First-principles data

formula  symmetry  system  method  E_surf [J m⁻²]
Li2SnF6 (lithium hexafluorostannate)  #136  (001) surface, 13.8-Å-thick slab  DFT-r2SCAN  0.32